compound & symmetry & system & theory & remark & result \\
\hline
B$_{3}$N$_{2}$P & I-4m2, tetragonal & - & hybrid DFT (HSE06) & - & calculated E$_{g}$ (direct) 2.644 eV \\
cadmium stannate & C2/m, monoclinic & - & SevenNet-l3i5+D3(BJ) (machine-learned potential) & - & softest optical mode frequency at q = 0 (negative if unstable) 68.59 1/cm \\
ordered Ge$_{0.5}$Si$_{4.5}$C & Pmm2, orthorhombic & +2.4% uniaxial strain along [100], other dimensions held & DFT (PBEsol) & - & electronic density of states near the Fermi level (within about 0.4 eV) 0.068 states/eV per atom; strain energy 5.498 meV per atom; uniaxial tensile stress (negative in compression) 4.508 GPa \\
WKCsO$_{2}$F$_{4}$ & Cm, monoclinic & +1.5% biaxial strain in the (001) plane & DFT (PBEsol) & - & calculated bandgap 2.91 eV \\
AlZnPd$_{3}$Ca & P2/m, monoclinic & - & DFT (PBEsol) & - & Debye temperature from elastic constants 328.8 K \\
ordered GaP$_{0.4}$As$_{0.4}$Sb$_{0.2}$ & R3m, rhombohedral & - & DFT (PBEsol) & - & softest optical mode frequency at q = 0 (negative if unstable) 38.32 1/cm \\
YAg2Al3 & P6/mmm & - & BLYP & without LO-TO splitting & highest optical phonon frequency at Γ 384 1/cm \\
Au$_{5}$Ti & Cmmm, orthorhombic & at 15 GPa & DFT (PBEsol) & - & electronic density of states near the Fermi level (within about 0.2 eV) 0.718 states/eV per atom; spin polarisation in the vicinity of the Fermi level 24.08 %; highest spin magnetic moment among all atomic sites 0.411 Bohr magnetons \\
Ga$_{2}$Cd$_{2}$AuAgTe$_{6}$ & P1, triclinic & - & MACE-MPA-0 (machine-learned potential) & - & mean atomic volume 33.3 Å³/atom \\
ordered MgSn$_{0.5}$Si$_{0.5}$N$_{2}$ & I-42m, tetragonal & - & DFT (r2SCAN) & without LO-TO splitting & highest optical phonon frequency at Γ 783 1/cm \\
CaGeTe2 & Pm & - & DFT (PBEsol) & - & softest optical mode frequency at q = 0 (negative if unstable) 43.52 1/cm \\
Sn$_{3}$S$_{2}$Se$_{4}$ & P3m1, trigonal & +1% uniaxial strain along [0001], other dimensions held & PBEsol+D3(BJ) & - & calculated E$_{g}$ (direct) 1.006 eV \\